DFT results

TiN(111), with a full layer of O in the places of the next N, and H on one O in three, carrying the product of O-H* + MoO2Cl2 → O-MoO2Cl* + HCl, reaction MoO2Cl* + H2 → MoHO2* + HCl, 10 Pa gas pressure, 0.93 nm² cell by transition-state theory on optB88-vdW//r2SCAN+rVV10 (remark: not checked against measurements; a structure isn't fully relaxed; with estimated vibrations) -> log kb (base 10, backward reaction, s⁻¹) at 250 °C 8.9, log10 of the reactive sticking probability at 250 °C -18.5
Sc-doped, O-deficient tetragonal HfO2 (P42/nmc) with Sc on 12.5% of cation sites and compensating vacancies on 3.12% of O sites, Hf28Sc4O62 SQS supercell, one configuration, matched to the polar phase's (111) plane at -2% biaxial strain, own lowest-energy orientation by GGA-PBEsol (remark: not checked against measurements; the tetragonal cell is distorted, and is tetragonal only on average) -> smallest of the three pseudocubic lattice parameters 5.045 Å, second-longest pseudocubic lattice parameter 5.049 Å, length of the longest pseudocubic cell edge 5.121 Å
free-standing (-111) slab of monoclinic (P21/c) HfO2 with 6 cation layers, 2×1 cell, bare, doped with 2 Al for Hf and 1 O vacancy per 87 Å² cell, dopants in the outermost cation layer by PBEsol on r2SCAN+rVV10 geometries (remark: not checked against measurements) -> reaction energy for Al doping from corundum with monoclinic HfO2 as the by-product 0.657 eV per Al, change in vacuum-level offset upon doping (face nearer the dopants minus far face) -0.43 eV
N2O adsorbed on the Pt(111) surface by detailed balance with unit sticking on r2SCAN+rVV10//rev-vdW-DF2 (remark: the same calculation in rev-vdW-DF2 missed its lab check on binding energies) -> desorption rate constant at 200 °C, log10(k/s⁻¹) 11.8, desorption rate constant at 300 °C, log10(k/s⁻¹) 12.3, desorption rate constant at 400 °C, log10(k/s⁻¹) 12.6
amorphous 1:1:2 indium-gallium-zinc oxide, In atom (bonded to 6 O at 2.11 to 2.36 Å), defect-free quenched configuration #1 by HSE06 on r2SCAN geometries (remark: such values missed their lab check, which had only other elements; a learned potential made the glass) -> ¹¹⁵In nuclear quadrupole coupling constant (C_Q) -193 MHz
amorphous In-Ga-Zn oxide (In:Ga:Zn = 2:1:1), In atom (bonded to 6 O at 2.11 to 2.30 Å), defect-free, quenched sample 4 by HSE06 on r2SCAN geometries (remark: such values missed their lab check, which had only other elements; a learned potential made the glass) -> ¹¹⁵In nuclear quadrupole coupling constant (C_Q) 178 MHz
aqueous species MoCl(OH)3(H2O)2⁻, octahedral quartet, three unpaired electrons by B3LYP-D4/C-PCM with no outer waters (remark: a structure keeps a stray imaginary mode) -> bond length r(O-H) at the H bearing the most positive charge 0.972 Å, zero-point energy 227.4 kJ/mol, ligancy of Mo 6
the reaction Ti(Cp)* → Ti(cyclo[CCHCHCHCH])* + H* on Al-terminated γ-TiAl(110) by harmonic transition-state theory on r2SCAN+rVV10//rev-vdW-DF2 (remark: the same calculation in rev-vdW-DF2 missed its lab check on barriers; the slab's lower magnetic state isn't used) -> log10 kb (s⁻¹ per site, unit coverages) at 300 °C 0.3